pair of bare Cu(111) and, as its reference, amorphous Al2O3 with 7.2 OH/nm², initial uptake of tetrakis(tert-butoxo)hafnium with no inhibitor, precursor at 10 Pa by transition-state theory on optB88-vdW//r2SCAN+rVV10 (no better than guessing on published processes) (remark: r2SCAN+rVV10 missed its lab check on sticking probabilities; first steps on ideal surfaces, not a film's selectivity; one patch of a glass that a learned potential made; the limits are for a further step that takes 1 s or no time; the slab has a lower form; this approach missed its lab check on selectivity; uptake on Al2O3 is rough) -> lower bound on log10(r_uptake on Cu(111) / r_uptake on Al2O3) at 250 °C -4.0, lower bound on log10(r_uptake on Cu(111) / r_uptake on Al2O3) at 350 °C -6.5, upper limit of log10 of the uptake rate on Cu(111) over that on Al2O3 at 250 °C -1.0, upper limit of log10 of the uptake rate on Cu(111) over that on Al2O3 at 350 °C -2.1